LAK on r²SCAN geometries predicts that a Ga atom (with a share of the trapped electrons; neighbours O at 1.89, 1.93 and 1.96 Å; H at 2.13 Å; nearest metal Ga at 2.51 Å; 1.59 Å from the defect) at an O vacancy holding one H (charge -1; as H on metal; the missing O was bonded to 3 Ga; nearest metals Ga at 1.6 Å, Ga at 2.1 Å, Ga at 2.2 Å, Zn at 3.2 Å and Ga at 3.6 Å) in non-crystalline Ga-Zn oxide of metal composition Ga:Zn = 5:1 (remark: such values missed their lab check; a learned potential made the glass; metals trap two of the electrons) has a ⁷¹Ga NMR quadrupolar coupling parameter C_Q of -21.8 MHz and a η (EFG) of 0.68.
LAK on r²SCAN geometries gives a Ga atom (bonded to 5 O; to 6 O without the defect; 2.29 Å from the defect) at an O vacancy with one H 2.6 Å away (charge -1; as H on metal; the missing O was bonded to 4 Ga; the metals nearest to the vacant site are Ga at 1.5 Å, Ga at 1.8 Å, Ga at 2.3 Å, Ga at 2.3 Å and Ga at 3.3 Å) in non-crystalline Ga2O3 (remark: such values missed their lab check; a learned potential made the glass; metals trap two of the electrons) a ⁷¹Ga NMR quadrupolar coupling parameter C_Q of -18.7 MHz.
LAK on r²SCAN geometries predicts that a Ga atom (bonded to 5 O; 3.71 Å from the defect) at interstitial H (charge +1; as a hydroxyl; nearest metals Ga at 2.4 Å, Ga at 2.5 Å, Ga at 2.7 Å, Ga at 2.7 Å and In at 3.5 Å) in non-crystalline In-Ga oxide of metal composition In:Ga = 1:5 (remark: such values missed their lab check; a learned potential made the glass; includes a lasting rearrangement of the glass) has a ⁷¹Ga NMR quadrupolar coupling parameter C_Q of -21.3 MHz.
r²SCAN with semicore states predicts that a Ga atom (bonded to 4 O at 1.79 to 1.93 Å) in non-crystalline In-Ga oxide of metal composition In:Ga = 1:2 (defect-free quenched configuration #6) (remark: such values missed their lab check; a learned potential made the glass) has a ⁷¹Ga NMR quadrupolar coupling parameter C_Q of 26.6 MHz.